First-principles data

| Crystal | Space group | System | Theory | Remark | Result |
|---|---|---|---|---|---|
| gas-phase dissociative ionization e⁻ + SnCl2(OEt) → SnCl2⁺ + OEt + 2 e⁻ | - | - | PBE0-D3(BJ)//ωB97X-D3(BJ) | not checked against measurements; a structure keeps a stray imaginary mode | thermodynamic energy threshold E_thr at 0 K 11.08 eV |
| [TaO(C₂HO₄)(C₂O₄)(H₂O)₂](aq) | - | pentagonal bipyramidal, singlet, ligand bound by 4 carboxyl O, protonated at carboxyl O; ligand, in any protonation state: oxalate | ωB97M-V/SMD//B3LYP-D4 with no outer waters | - | ε_HOMO -10.386 eV; E_LUMO (possibly a diffuse state) -0.176 eV; solvation energy ΔE_solv in implicit solvent -290.9 kJ mol⁻¹; electric dipole moment 25.42 D |
| clean Cu(111) vs. amorphous Al₂O₃ with 7.2 OH/nm² | - | initial uptake of isopropoxodimethylaluminium after the inhibitor bis(dimethylamino)dimethylsilane (100 Pa; a full layer wherever it stays), 10 Pa precursor partial pressure | transition-state theory on optB88-vdW//r2SCAN+rVV10 (no better than guessing on published processes) | r2SCAN+rVV10 missed its lab check on sticking probabilities; first steps on ideal surfaces, not a film's selectivity; one patch of a glass that a learned potential made; the slab has a lower form; this approach missed its lab check on selectivity | lg of the substrate-to-substrate uptake rate ratio, Cu(111) divided by Al₂O₃, T = 150 °C -0.1 |
| the reaction AlH(Cp)* → Al(Cp)* + H* on Al/Ir-terminated IrAl(110) | - | - | r2SCAN+rVV10//rev-vdW-DF2 | this method puts whole depositions too far uphill | ΔrE for separately adsorbed species -0.35 eV |
| one Cl-for-Si substitution 2.5 Å deep in tetragonal WSi₂(112) with Si termination | - | - | RPBE on rescaled rev-vdW-DF2 geometries | the same calculation in rev-vdW-DF2 missed its lab check on pure metals; metastable, as a structure with a displaced host atom lies over 1 eV lower | reaction energy for substituting Cl for Si, consuming HCl(g) and yielding ½ H₂(g) and Si(s) 4.51 eV; ΔE_seg (this site minus the equivalent site at 4.4 Å depth) -0.04 eV |
| amorphous HfO2 with 6.7 OH per nm² | - | reaction O-H* + Hf(NEtMe)4 → O-Hf(NEtMe)3* + HNEtMe (Hf(NEtMe)4 = tetrakis(ethylmethylamido)hafnium) at a full inhibitor layer of (dimethylamino)trimethylsilane (bound by SiMe3(NMe2) + H* → SiC3H9* + C2H7N; 2.5 per nm²), 1.19 nm² cell | HSE06-D3(BJ)//r2SCAN+rVV10 | not checked against measurements; a surface atom is drawn up, over an unknown barrier; one patch of a glass that a learned potential made | ΔE_rxn (separated reactants → adsorbed products) -0.41 eV |
| 4H-SiC(0001), with one H on each top Si atom, after adsorbing 2.0 O per nm² | - | surface unit cell of 0.98 nm² | r2SCAN+rVV10 | a rebuilt layer, which a real surface needn't reach; from a provisional projection; on the hexagonally stacked one of this polytype's two terraces | ⟨ICOHP⟩ of intact Si–C back bonds, before modification, surface Si sites taking up 1 added O -7.02 eV; average Si-C back-bond ICOHP after surface modification (unbroken bonds, surface Si with 1 added O) -7.28 eV |
| wet-etch reaction in which aqueous HF₂⁻ breaks the Ge-Ge bond of germanium modeled as a GeH(GeH₃)(OH)-GeH₃ cluster | - | direct mechanism with no adduct intermediate, 3 additional explicit waters, etchant concentration 1 mol/L | ωB97M-V/C-PCM//B3LYP-D4 | this method missed its lab check; the change with temperature is unreliable; ωB97M-V's barriers for Ge and SiGe are far above those from measured etch rates | log10(k_Eyring/s⁻¹) per bond at 80 °C with 1 mol/L etchant -6.6 |
| aluminum | Fm-3m, #225 | (111) ISF, compressed by 3% perpendicular to the plane, with the work term for that constant stress included | LDA on r2SCAN geometries | not checked against measurements | planar fault energy 163 mJ/m² |
| the reaction SiClCH2CHCH2* → CH2CHCH2* + SiCl* on Ni/Si-terminated NiSi(111) | - | - | harmonic transition-state theory on rev-vdW-DF2 | this method missed its lab check on barriers; the surface itself rearranges | base-10 logarithm of the forward reaction rate constant in s⁻¹ at 200 °C 3.5; base-10 logarithm of the forward reaction rate constant in s⁻¹ at 300 °C 5.4; base-10 logarithm of the forward reaction rate constant in s⁻¹ at 400 °C 6.7 |
| the aqueous cleavage of the Si-N bond of Si(NH2)3-N(CH3)2 (a cluster model of SiCN) by HF2⁻ | - | 3 further explicit waters, etchant at 1 mol/L, associative path | LC-ωPBE-D3(BJ)/SMD//B3LYP-D4 | this method missed its lab check; ωB97M-V's Si-N barriers are far below those from measured etch rates | ΔG‡ at 25 °C (maximum rise in G from the reactants or any prior minimum) 24.7 kJ mol⁻¹; log10(k_Eyring/s⁻¹) per bond at 25 °C with 1 mol/L etchant 8.5 |
| Re + Pb system (two neutral atoms in free space) | - | zero of energy at infinitely separated atoms, lowest electronic state obtained | scalar-relativistic ωB97M-V | not checked against measurements; lacks spin-orbit coupling, which matters here | pair interaction energy at an interatomic distance of 2 Å 3.662 eV; pair interaction energy at an interatomic distance of 2.2 Å 0.241 eV; pair interaction energy at an interatomic distance of 2.4 Å -1.016 eV |
| Si₄₀C₄₄H₆₀ model of a-SiC:H at 42 at% H | - | reaction Si-H + NH3 → Si-NH2 + H2 of one molecule with one Si-H bond, min. found across such bonds | r2SCAN+rVV10 | this method missed its lab check on reaction energies; the glass is a bond-switching model | ΔE_rxn (vs. free molecule + empty glass, by-product removed to the gas phase, negative = favourable) -0.46 eV |
| amorphous Ta₂O₅ film surface with an areal OH density of 4.7/nm² | - | H2O adsorbed on a full inhibitor layer of acetylacetone (enol) (bound by Hacac + OH* → C5H7O2* + H2O; 3.1 per nm²), 1.27 nm² surface unit cell, gas-phase pressure of 10 Pa | transition-state theory on optB88-vdW//r2SCAN+rVV10 | r2SCAN+rVV10 missed its lab check on layers' densities and losses; one patch of a glass that a learned potential made; the slab has a lower form | log10 of the equilibrium fractional coverage by the intact molecule at 250 °C, ignoring reactions -6.4 |
| low-density a-InGaZnO₄ model with ρ = 4.75 g·cm⁻³ | - | Zn atom (bonded to 4 O at 1.91 to 2.11 Å), defect-free, melt-quenched sample 2 | LAK on r2SCAN geometries | such values missed their lab check; a learned potential made the glass | ⁶⁷Zn C_Q 35.4 MHz |
| gas-phase electron-impact dissociative ionization ReOF + e⁻ → F⁺ + ReO + 2e⁻ | - | - | B2GP-PLYP-D3(BJ)//ωB97X-D3(BJ) | not checked against measurements; a ground state's spin is unsure; lacks the spin-orbit correction | thermodynamic energy threshold E_thr at 0 K 23.27 eV |
| NH₂N adsorbed on the Mo(111) surface | - | - | rev-vdW-DF2 | - | q_ads (Bader) -0.95 e; adsorption-induced work function change at a coverage of one adsorbate per 1.2 nm² -0.42 eV; highest harmonic vibrational frequency of the adsorbate 3349 cm⁻¹ |
| Al₀.₈₃Sc₀.₁₇N, layered hexagonal, buckling suppressed by constraint, Gd dopant on 4.17% of cation sites | - | fully relaxed Al₃₈Sc₈Gd₂N₄₈ supercell, one special quasi-random structure | r2SCAN+rVV10 | - | average effective coordination number of N 4.4; average bond length of N 1.990 Å |
| gaseous Nb(NtBu)(OH)3 | - | name: (tert-butylimido)trihydroxoniobium | r2SCAN-D4//ωB97X-D3(BJ) | not checked against measurements | IE_v 8.95 eV; adiabatic ionisation energy 8.05 eV; electron affinity (adiabatic) -0.04 eV; anion vertical detachment energy 0.99 eV |
| gaseous GeMe3(NEtMe) | - | name: (ethylmethylamino)trimethylgermane | binary-encounter-Bethe (BEB) theory on Hartree-Fock orbitals with an ωB97M-V threshold | not checked against measurements | maximum total electron ionization cross section σ_max 22.6 Å²; electron impact energy at maximum σ_ion 73 eV |
| He + Zn system (two neutral atoms in free space) | - | head-on impact, CM-frame energies, lowest electronic state obtained | scalar-relativistic CCSD(T) | not checked against measurements | r_min at 1000 eV 0.2253 Å; r_min at 3000 eV 0.126 Å |
| gaseous InI2⁻ | - | singlet, anion of: indium diiodide | ωB97X-D3(BJ) | - | In–I distance (center to ligand) 2.857 Å; angle between two In–I bonds 98 ° |
| formation of the MoO(OH)⁺/OH⁻ ion pair in electron collisions with free MoO(OH)₂ molecules | - | - | CCSD(T)//ωB97X-D3(BJ) | not checked against measurements; some of this molecule's thresholds have a large triples correction; a ground state's spin is unsure | thermodynamic energy threshold E_thr at 0 K 10.58 eV |
| gaseous Al(OSiH3)⁺ | - | doublet, cation of: (siloxo)aluminium | ωB97X-D3(BJ) | - | Hirshfeld charge on Al 1.07 e; Hirshfeld charge on the siloxo ligand -0.07 e; Hirshfeld spin population ρ_spin(Al) 0.93; Hirshfeld spin population on the siloxo ligand 0.07 |
| rock salt Al0.75Sc0.25N with B on 2.08% of the cation sites | - | stress-free, one quasi-random Al35Sc12BN48 cell | HSE06 on r2SCAN+rVV10 geometries | the same calculation in r2SCAN+rVV10 missed its lab check | energy relative to the wurtzite phase 169.5 meV per formula unit |
| amorphous In-Ga-Zn oxide (In:Ga:Zn = 1:3:2) | - | O atom (of a hydroxyl; neighbours Ga at 2.05 Å (which has 5 O), Zn at 2.09 Å (4 O), Zn at 2.30 Å (5 O); H at 0.971 Å; 0.97 Å from the defect) at interstitial H (charge -1; as a hydroxyl; nearest metals Zn at 2.4 Å, Zn at 2.5 Å, Ga at 2.5 Å, Zn at 2.8 Å and In at 3.1 Å) | r²SCAN | such values missed their lab check; a learned potential made the glass; metals trap two of the electrons, and in HSE06 such forms are almost never as stable as charge +1; includes a lasting rearrangement of the glass | ¹⁷O quadrupole coupling C_Q (eQV_zz/h) -5.98 MHz; ηQ 0.29 |
| gas-phase reaction P(NEt2)3 + H2O → P(NEt2)2(OH) + HNEt2 | - | - | r2SCAN-D4//PBE0-D3(BJ) | not checked against measurements; the barrier from the reactants' complex may be much higher | apparent enthalpy barrier of the single step at 298 K, relative to infinitely separated reactants 109.0 kJ mol⁻¹ |
| α-quartz SiO2(0001) with 9.7 geminal silanols per nm² | - | Cl atom (bonded to B; one of 3 alike) of intact adsorbed BCl3, coverage 0.70 per nm² | r2SCAN+rVV10 | - | Cl–B bond length 1.84 Å; height along the surface normal, measured from the adsorbate-free slab's topmost heavy atom 1.8 Å |
| amorphous WO₃ with 4.1 × 10¹⁴ OH/cm² (model of W native oxide) | - | reaction MoCl5 → MoCl4* + Cl* at a full inhibitor layer of butylphosphonic acid (bound by BuPO3H2 + OH* → PC4H10O3* + H2O; 1.4 per nm²), less one molecule per cell,, 1.46 nm² surface unit cell, gas-phase pressure of 10 Pa | transition-state theory on r2SCAN+rVV10 | not checked against measurements; an unconfirmed saddle; one patch of a glass that a learned potential made; with estimated vibrations | log10 of the prefactor of the reaction from the adsorbed state in s⁻¹ at 400 °C 13.8; common logarithm of the forward reaction rate coefficient (per second, from the adsorbed state) at 400 °C 12.6 |
| gas-phase addition Ta((CH3)3CN)(N(CH3)2)3 + H2 → TaH((CH3)3CNH)(N(CH3)2)3 | - | - | ωB97M-V//ωB97X-D3(BJ) | - | Eckart transmission coefficient for the highest-energy transition state at 100 °C 6.6; Eckart transmission coefficient for the highest-energy transition state at 200 °C 2.8; Eckart transmission coefficient for the highest-energy transition state at 300 °C 2; Eckart transmission coefficient for the highest-energy transition state at 400 °C 1.6 |
| clean TiN(100) surface | - | reaction [C4H9S]* + SiH2I2 → I* + [C4H9S]SiH2I* at a full inhibitor layer of butanethiol (bound by BuSH → C4H9S* + ½ H2; 5.6 per nm²), less one molecule per cell,, 1.78 nm² surface unit cell, gas-phase pressure of 10 Pa | transition-state theory on rev-vdW-DF2//r2SCAN+rVV10 | not checked against measurements; other bonds change too; the product can fall back, so it assumes a further step that takes 1 s; the reference layer relaxed to a lower form; with estimated vibrations | log10 of the net turnover frequency in s⁻¹ at 250 °C, neglecting competing reactions -17.2; log10 of the net turnover frequency in s⁻¹ at 400 °C, neglecting competing reactions -16.2; log10 of the net turnover frequency in s⁻¹ at 550 °C, neglecting competing reactions -15.6 |
| one N atom replacing one O atom in amorphous In-Ga-Zn oxide (In:Ga:Zn atomic ratio 1:1:4) | - | on a fourfold-coordinated O site with Zn (1.97, 1.97 Å) and In (2.08, 2.48 Å) neighbors in the defect-free host | HISS | a learned potential made the glass; not checked against measurements, and a related check on crystals missed; a single hole may be bound too weakly; one site in one model | effective U parameter (correlation energy) 0.15 eV |